DFT results

Hf2Zr4C4O3 (space group P21/m) / DFT-PBEsol / shear modulus 137 GPa / Young's modulus 340 GPa
Zr2Fe3Pd (space group R-3m) / DFT-r2SCAN / shear modulus 67 GPa / Young's modulus 174 GPa